{"compound": "CdZn4O5", "space_group": "C2/m", "method": "MACE-MPA-0 (machine-learned potential)", "remark": "without LO-TO splitting", "top optical phonon [cm⁻¹]": 478}
{"compound": "C5H3ClN2O2", "space_group": "P1", "system": "at 2 GPa", "method": "SevenNet-0+D3(BJ) (machine-learned potential)", "remark": "without LO-TO splitting", "top optical phonon [cm⁻¹]": 3293}
{"compound": "GaAl3P3Sb", "space_group": "Amm2", "method": "MACE-MPA-0 (machine-learned potential)", "remark": "without LO-TO splitting", "top optical phonon [cm⁻¹]": 398}
{"compound": "FrOsF6", "space_group": "R-3m", "system": "-1% biaxial strain in the (10-10) plane", "method": "r2SCAN", "remark": "without LO-TO splitting", "top optical phonon [cm⁻¹]": 676}
{"compound": "Ca3Cu2Zn2P4", "space_group": "P-3m1", "system": "-4.5% uniaxial strain along [0001]", "method": "PET-MAD-S 1.6 (machine-learned potential)", "remark": "without LO-TO splitting", "top optical phonon [cm⁻¹]": 325}
{"compound": "AsSeCl", "space_group": "P3m1", "system": "+1.5% biaxial strain in the (0001) plane", "method": "vdW-DF-C09", "remark": "without LO-TO splitting", "top optical phonon [cm⁻¹]": 274}
{"compound": "Li3PS4", "space_group": "I-42m", "method": "LDA", "remark": "without LO-TO splitting", "top optical phonon [cm⁻¹]": 535}
{"compound": "AgZnSn", "space_group": "F-43m", "method": "PET-OMAD-S (machine-learned potential)", "remark": "without LO-TO splitting", "top optical phonon [cm⁻¹]": 156}
{"compound": "Cu2Ga2SO3", "space_group": "Cm", "system": "on the lattice of Cu2In2SO3", "method": "r2SCAN", "remark": "without LO-TO splitting", "top optical phonon [cm⁻¹]": 647}
{"compound": "MgCd5S6", "space_group": "R3", "system": "on the lattice of MgCd5Se6", "method": "PBEsol", "remark": "without LO-TO splitting", "top optical phonon [cm⁻¹]": 250}
{"compound": "Ti5Cr", "space_group": "Cmmm", "method": "PET-OMat-S (machine-learned potential)", "remark": "without LO-TO splitting", "top optical phonon [cm⁻¹]": 263}
{"compound": "Ba3HfZrTiO9", "space_group": "P3m1", "method": "PBEsol", "remark": "without LO-TO splitting", "top optical phonon [cm⁻¹]": 787}